1. Ti2ZnGa (space group P4/mmm), neutral Ga-on-Zn antisite, 32-atom cell, from the pure elements: HSE06 (remark: doubtful: it includes the strain energy of another functional's geometry) E_form -0.7 eV
2. IrInO₄ (space group P2/c), neutral iridium vacancy defect, 24-atom cell, chemical potentials of the pure elements: MACE-MPA-0 (machine-learned potential) E_form 5.5 eV
3. Ga₂MnWO₈ (space group Cmmm), neutral oxygen vacancy defect (next to 2 Ga and 1 W), 24-atom cell, chemical potentials of the pure elements: r²SCAN E_form 4.0 eV
4. InSb2O4Br (space group P4/mmm), neutral O vacancy, 32-atom cell, from the pure elements: HSE06 (remark: doubtful: it includes the strain energy of another functional's geometry) E_form 4.3 eV
5. Ba6PdN (space group C2/m), neutral H interstitial, 32-atom cell, from the pure elements: WC (remark: doubtful: it includes the strain energy of another functional's geometry) E_form -1.0 eV
6. Ca2La4As3N2 (space group I4/mmm), neutral La-on-Ca antisite, 33-atom cell, from the pure elements: r²SCAN E_form -0.4 eV
7. Pb₂Bi₂S₃Po₂ (space group P-3m1), neutral lead-on-sulfur antisite defect (next to 3 Bi and 3 Pb), 36-atom cell, chemical potentials of the pure elements: HSE06 (remark: doubtful: it includes the strain energy of another functional's geometry) E_form 3.0 eV
8. Fe₁₂PtPd₃ (space group Im-3m), neutral palladium-on-iron antisite defect, 32-atom cell, chemical potentials of the pure elements: GGA-PBEsol E_form -0.3 eV
9. β-mercury, neutral interstitial mercury, 32-atom cell, chemical potentials of the pure elements: r²SCAN (remark: doubtful) E_form 0.3 eV
10. TiIrCo₆ (space group P4/mmm), neutral cobalt-on-iridium antisite defect, 32-atom cell, chemical potentials of the pure elements: GGA-PBEsol E_form 0.0 eV
11. Cu₂CdSnS₃Se (space group Cm), neutral selenium vacancy defect, 32-atom cell, chemical potentials of the pure elements: SevenNet-0 (machine-learned potential) E_form 1.4 eV
12. Au₄Cu₃ (space group I4/mmm), neutral gold-on-copper antisite defect (13-fold site), supercell size: 35 atoms, chemical potential limit: Cu-rich: r²SCAN E_form 0.2 eV
13. ordered InP₀.₆₂₅As₀.₃₇₅ (space group P3m1), neutral indium vacancy defect (site 3 of 8), 48-atom cell, chemical potentials of the pure elements: MACE-MPA-0 (machine-learned potential) E_form 2.6 eV
14. Cd₂BiAsO₆ (space group Cmc2₁), neutral interstitial cadmium, 40-atom cell, chemical potentials of the pure elements: LDA (remark: doubtful: it includes the strain energy of another functional's geometry) E_form 2.2 eV
15. Cd₅ZnS₂Se₄ (space group Cm), neutral selenium-on-sulfur antisite defect (site 2 of 2), 36-atom cell, chemical potentials of the pure elements: HSE06 (remark: doubtful: it includes the strain energy of another functional's geometry) E_form 0.1 eV
16. LaPt₃PdB (space group P-31m), neutral platinum-on-boron antisite defect, 36-atom cell, chemical potentials of the pure elements: r²SCAN E_form 3.0 eV
17. YScRuAg (space group P4mm), neutral boron in an interstitial position, 32-atom cell, chemical potentials of the pure elements: r²SCAN E_form 0.6 eV
18. MnPd₅As (space group P4/mmm), neutral palladium vacancy defect (11-fold site), 28-atom cell, chemical potentials of the pure elements: HSE06 (remark: doubtful: it includes the strain energy of another functional's geometry) E_form 1.6 eV
19. SrYIr₄ (space group F-43m), neutral iridium-on-yttrium antisite defect, 24-atom cell, chemical potentials of the pure elements: PET-OMat-S (machine-learned potential) E_form 4.7 eV
20. PtPd2In (space group P4/mmm), neutral In vacancy, 32-atom cell, from the pure elements: PET-OMat-S (machine-learned potential) E_form 3.2 eV
21. Hg4SSe2Te (space group I-42m), neutral H interstitial, 32-atom cell, from the pure elements: GGA-PBEsol E_form 0.6 eV
22. TiNbWAl (space group F-43m), neutral W-on-Nb antisite, 32-atom cell, from the pure elements: r²SCAN E_form 0.5 eV
23. Ca₂Rh₄AlSi₃ (space group P-4m2), neutral silicon vacancy defect (5-fold site), 40-atom cell, chemical potentials of the pure elements: GGA-PBEsol (remark: doubtful) E_form 3.4 eV
24. Ca₂RhIn₈ (space group P4/mmm), neutral rhodium-on-indium antisite defect (site 3 of 3), 33-atom cell, chemical potentials of the pure elements: SOGGA (remark: doubtful: it includes the strain energy of another functional's geometry) E_form 1.0 eV
25. Sr₂Sc₂O₅ (space group C2/m), neutral interstitial oxygen, 36-atom cell, chemical potentials of the pure elements: HSE06 E_form -0.1 eV
26. SrRuIrGa₂ (space group I-4m2), neutral gallium-on-ruthenium antisite defect, 25-atom cell, chemical potentials of the pure elements: HSE06 (remark: doubtful: it includes the strain energy of another functional's geometry) E_form -0.9 eV
27. ordered HfAs₀.₅P₀.₅ (space group R3m), neutral hafnium vacancy defect (site 2 of 2), 52-atom cell, chemical potentials of the pure elements: HSE06 (remark: doubtful: it includes the strain energy of another functional's geometry) E_form 3.8 eV
28. Sc₅Ge₂Te₂ (space group Cmce), neutral scandium vacancy defect (14-fold site), 36-atom cell, chemical potentials of the pure elements: PET-OMat-S (machine-learned potential) E_form 1.3 eV
29. LiScTl2F6 (space group Fm-3m), neutral Tl interstitial, 40-atom cell, from the pure elements: LDA (remark: doubtful: it includes the strain energy of another functional's geometry) E_form 3.5 eV
30. ordered GaP₀.₁₂₅As₀.₅Sb₀.₃₇₅ (space group R3m), neutral gallium vacancy defect (site 7 of 8), 48-atom cell, chemical potentials of the pure elements: GGA-PBEsol (remark: doubtful) E_form 3.3 eV
31. ScNi₆P₄ (space group P-6m2), neutral phosphorus vacancy defect (6-fold site), 33-atom cell, chemical potentials of the pure elements: HSE06 (remark: doubtful: it includes the strain energy of another functional's geometry) E_form 1.7 eV
32. ordered In₀.₈₇₅Ga₀.₁₂₅As₀.₁₂₅Sb₀.₈₇₅ (space group P1), neutral indium vacancy defect (site 1 of 7), 48-atom cell, chemical potentials of the pure elements: AM05 (remark: doubtful: it includes the strain energy of another functional's geometry) E_form 2.0 eV